Calculated properties

| Crystal | Space group | Case | Functional | Net spin on the atom (in its Voronoi cell) [electrons] |
|---|---|---|---|---|
| 4H-silicon carbide | P63mc, #186 | Cl atom occupying a C lattice site paired with a vanadium atom occupying a Si lattice site, 4H polytype, charge 0, spin 1, on the quasi-cubic site of C and the quasi-cubic site of Si, about Cs symmetry, nucleus: Si with 4 C at 1.84 to 1.90 Å, 3.16 Å from the atom with the most spin, mean of 4 alike | r2SCAN on HSE06 geometries | 0.007 |
| monoclinic HfO2 | P21/c | Si on Hf's site next to interstitial Cu, charge 0, spin 1/2, about C1 symmetry, nucleus: Hf with 7 O at 2.04 to 2.24 Å, 5.13 Å from the atom with the most spin | DD-PBE0 on HSE06 geometries | 0.005 |